DFT results

Compound; Method; Remark; Calculated electronic gap counting tail states [eV]
non-crystalline Ta0.44Si0.36La0.2O1.06N0.707; HSE; a learned potential made the glass; 3.47
non-crystalline 32.8Al2O3·29.1Y2O3·23.5SiO2·14.6TiO2; HSE; a learned potential made the glass; 4.63
non-crystalline 34.2Al2O3·21.9Y2O3·31.2SiO2·12.7Ta2O5; HSE; a learned potential made the glass; 5.19
non-crystalline 28.1Y2O3·43.8SiO2·17.2Al2O3·10.9Ta2O5; r²SCAN; a learned potential made the glass; 4.32
non-crystalline 25.4Al2O3·42SiO2·32.6MgO; HSE; a learned potential made the glass; 5.24
amorphous Al47Si35Y18 oxynitride with 20% N; HSE; a learned potential made the glass; 4.63
amorphous Si86Al9Mg5 oxide; HSE; a learned potential made the glass; 5.84